{"formula": "α-cristobalite SiO2(101) with 4.9 single silanols per nm²", "case": "band of the Si-O stretch of OH bonded to Si (one mode per cell) at the reacting site after the step O-SiMe3* + GaMe3 → O-GaMe2* + SiMe4 (earlier: SiMe3(NMe2) binds at O-H and loses NMe2 as HNMe2), 1.6 nm² cell", "xc": "rev-vdW-DF2", "remark": "such values missed their lab check in r2SCAN+rVV10; the product may have lower forms", "harmonic frequency ω [cm^-1]": 890}
{"formula": "trisilylamine adsorbed on amorphous HfO2 with 6.7 F per nm²", "case": "coverage 0.84 per nm², intact", "xc": "r2SCAN+rVV10", "remark": "one small patch, and a learned potential made the glass; the surface is metastable, as it has a lower form", "E_def,surf [eV]": 0.29, "adsorbate preparation energy [eV]": 0.37, "interaction energy (E_int) of the distorted fragments, adsorbate and surface [eV]": -1.74, "nonlocal dispersion contribution to the adsorption energy [eV]": -0.57}
{"formula": "monoclinic ZrO2", "sg": "P21/c", "case": "As on O's site, on the O site with 3 Zr neighbours at a mean 2.09 Å, net spin 1 μB at charge +2 and 0 μB at charge +1", "xc": "hybrid DFT (HSE06)", "remark": "it has rearranged away from the named sites; one charge is never the lowest (negative U); such values missed their lab check", "structural relaxation energy of the q = +2 state from the atomic positions of the q = +1 state [eV]": 1.05, "Huang–Rhys factor on the q = +2 potential energy surface, starting from the q = +1 structure": 26, "effective harmonic phonon energy of the q = +2 potential energy curve in the +2/+1 configuration coordinate diagram [meV]": 34, "structural relaxation energy of the q = +1 state from the atomic positions of the q = +2 state [eV]": 0.90, "Huang–Rhys factor on the q = +1 potential energy surface, starting from the q = +2 structure": 29, "effective harmonic phonon energy of the q = +1 potential energy curve in the +2/+1 configuration coordinate diagram [meV]": 24}
{"formula": "sapphire (Al₂O₃)", "case": "Re(Al), net spin 2 μB at charge +2 and 3 μB at charge +1", "xc": "DFT (r2SCAN)", "remark": "such values missed their lab check", "full width at half maximum of the emission band at 0 K for electron capture at charge +2 [eV]": 0.73}
{"formula": "H-terminated Si(110) (apart from the reaction site)", "case": "band of the bend of SiH bonded to three Si (2 modes per cell) at the reacting site after the step SiH3* → SiH* + H2(g) (at two bonded surface atoms (Ge-SiH3 and Ge-H)), 1.3 nm² cell", "xc": "rev-vdW-DF2", "remark": "not checked against measurements; the product may have lower forms", "infrared band strength per cell for out-of-plane polarisation [km/mol]": 1.3}